Simulation summary

When the reaction C4H9S* → C4H8 + SH* at a full inhibitor layer of butanethiol (bound by BuSH → C4H9S* + ½ H2; 6.1 per nm²) on bare Cu(111) surface (1.48 nm² cell) is calculated with r2SCAN+rVV10 (remark: its electronic state is in doubt), the Bader charge on the reacting S atom in the transition state is -0.69 e and the Bader charge on the reacting H atom in the transition state is 0.16 e.